DFT results

[r²SCAN+rVV10] (001)-oriented NbTlI₃Br₂Cl surface in Cc, monoclinic: surface formation energy = 0.20 J m-2
[r2SCAN meta-GGA] AgCuO2 in P21/c, (110) surface: surface formation energy = 0.93 J m-2
[r2SCAN meta-GGA] (112)-oriented RuWP surface in Pnma, orthorhombic: surface formation energy = 2.09 J m-2
[r2SCAN meta-GGA] (112)-oriented ordered MgSe₀.₅S₀.₅ surface in P4̄m2, tetragonal: surface formation energy = 0.59 J m-2
[DFT (PBEsol)] HfTi2Nb3 in Cmmm, (001) surface: surface formation energy = 2.15 J m-2
[r2SCAN meta-GGA] (001)-oriented Zn₇Pd₆ surface in Immm, orthorhombic: surface formation energy = 1.09 J m-2
[r2SCAN meta-GGA] (111)-oriented AlBe₂Pt surface in Fm3̄m, cubic (remark: perhaps lowered by a distortion): surface formation energy = 1.06 J m-2
[r²SCAN+rVV10] (011)-oriented ordered SnSe₀.₅S₀.₅ surface in Pmc2₁, orthorhombic: surface formation energy = 0.38 J m-2
[r2SCAN meta-GGA] (101̄0)-oriented ordered Ge₀.₅Si₀.₅C surface in P3m1, trigonal: surface formation energy = 2.29 J m-2
[DFT (PBEsol)] (101̄3)-oriented NbTiB₄ surface in P6/mmm, hexagonal: surface formation energy = 3.25 J m-2
[r²SCAN+rVV10] Bi4CuRh4SnIr3Te3Se8 in R3, (01-12) surface (remark: may be polar): surface formation energy = 1.08 J m-2
[r2SCAN meta-GGA] (010)-oriented Sn₄AlCsGe surface in Fdd2, orthorhombic: surface formation energy = 0.43 J m-2
[r²SCAN+rVV10] (103)-oriented BiAlNaSb₃ surface in Pnma, orthorhombic: surface formation energy = 0.59 J m-2
[r2SCAN meta-GGA] (110)-oriented SrGe₂ surface in I4₁/amd, tetragonal: surface formation energy = 0.58 J m-2
[r2SCAN meta-GGA] (112̄8)-oriented BeSc₄B₃O₂ surface in P6̄m2, hexagonal: surface formation energy = 1.88 J m-2
[DFT (PBEsol)] (011̄2)-oriented Mo₄N₂H surface in R3m, rhombohedral: surface formation energy = 2.63 J m-2
[DFT (PBEsol)] (110)-oriented MoBeO₄ surface in F4̄3m, cubic: surface formation energy = 0.34 J m-2
[r2SCAN meta-GGA] (130)-oriented Ta₂ScC₃ surface in Immm, orthorhombic: surface formation energy = 1.64 J m-2
[r2SCAN meta-GGA] (201)-oriented ullmannite-type IrSbSe surface: surface formation energy = 1.43 J m-2
[r2SCAN meta-GGA] B2CN in Pmma, (011) surface: surface formation energy = 2.14 J m-2
[r2SCAN meta-GGA] HgGaAlGeAs4 in P222, (110) surface: surface formation energy = 0.56 J m-2
[r²SCAN+rVV10] Pb4Bi3 in I-43d, (110) surface: surface formation energy = 0.49 J m-2
[r2SCAN meta-GGA] Tl2In3Ga3Te14 in I-4, (101) surface: surface formation energy = 0.23 J m-2
[r2SCAN meta-GGA] (112)-oriented Re₂VTa₂ surface in I4/mmm, tetragonal: surface formation energy = 3.41 J m-2
[r²SCAN+rVV10] (101̄1)-oriented Sn₄O₃S surface in R3, rhombohedral (remark: may be polar): surface formation energy = 0.46 J m-2
[r2SCAN meta-GGA] (112̄1)-oriented Cd₂Li surface in P6₂22, hexagonal (remark: perhaps lowered by a distortion): surface formation energy = 0.58 J m-2
[r²SCAN+rVV10] (111)-oriented Al₅Sc₂Si surface in P4/mmm, tetragonal: surface formation energy = 1.39 J m-2
[r2SCAN meta-GGA] (103̄)-oriented Pt₅SbSe₃ surface in Pc, monoclinic: surface formation energy = 0.79 J m-2
[r2SCAN meta-GGA] (112̄4)-oriented AlBiTeO₆ surface in P3̄1c, trigonal: surface formation energy = 1.00 J m-2
[r²SCAN+rVV10] (101̄)-oriented Be₅LiNOF₁₂ surface in P1, triclinic: surface formation energy = 0.40 J m-2
[r2SCAN meta-GGA] (110)-oriented AlCuAs₄ surface in P4₁, tetragonal (remark: may be polar): surface formation energy = 0.71 J m-2
[r2SCAN meta-GGA] TiTaRe2 in Fm-3m, (311) surface: surface formation energy = 3.58 J m-2